DFT results

According to HSE06, FeCaN (No. 123) (temperature: 300) has a Γ_4ph/Γ_total of heat-carrying modes (300 K, BTE, HSE06) of 8.1 % and a phonon mean free path at 50% cumulative lattice thermal conductivity at 300 K (BTE, HSE06) of 46.6 nm.
According to r2SCAN, Ti2NbO5N (P21/c) has an E_f of -2.83 eV/atom.
According to anisotropic Eliashberg theory in r2SCAN, WV₅Si₂ (No. 31) has a r2SCAN superconducting critical temperature from the anisotropic Eliashberg equations of 28.7 K.
At the r2SCAN level, Hf₂ZnSe₄ (No. 227) shows a ΔR between polarizations at 633 nm of 0 points, an imaginary part of the interband dielectric function averaged over 800–2500 nm of 8.5, a mean absorption cross section per unit volume of a small sphere in water at wavelengths from 700 to 1350 nm of 23.9 μm² per μm³ and a mean absorption cross section per unit volume of a small sphere in water at wavelengths from 400 to 700 nm of 7.0 μm² per μm³.
According to HSE06, BiRbCs₂Te₃ (No. 198) has a theoretical E_gap of 2.25 eV.
At the PBEsol level, iridium monoboride (No. 187) shows a crystal density of 15.85 g/cc, a formation energy with respect to competing phases of 21 meV/atom and a density of states at the Fermi level of 0.43 per eV per atom.
According to r2SCAN, for the best-conducting or the mean polarisation, Ac2O2Te5 (Cmcm) has a ħω_p of the lowest plasmon (most conductive polarisation or polarisation average) of 4.24 eV.
According to r2SCAN, CuSbTe2 (R3m) has a total magnetic moment per atom of 0.00 μB per atom.
According to r2SCAN+rVV10, YSiTe₃ (No. 148) has an E_f of -0.91 eV/atom.
According to phonons at Γ and the response to a field (r2SCAN), ScAgBaTe₃ (No. 62) (temperature: 600, bands: hse06, carriers: electrons, doping: 19) has a zero-frequency dielectric constant ε(0) given to AMSET of 17.3 and an effective POP energy of 19 meV.
According to r2SCAN+U, Ra2FeWO6 (I4/mmm) has a crystal density of 9.17 g/cc and a formation energy with respect to competing phases of -18 meV/atom.
At the HSE06 level, Pb₄Te₃S (No. 166) shows a theoretical E_gap of 0.98 eV.